With rVV10, we obtain for PtSeTe (C2/m, No. 12) a Debye temperature from elastic wave velocities of 199.0 K.
Calculations on La3Pd4Hg4 (Immm) with r2SCAN yield a Debye temperature from elastic wave velocities of 150.4 K.
Calculations on LaBi2 (Cmmm) with SevenNet-l3i5 (machine-learned potential) yield a Debye temperature from elastic wave velocities of 131.2 K.
Calculations on LuV2 (P6/mmm) with PBEsol yield a Debye temperature from elastic wave velocities of 264.5 K.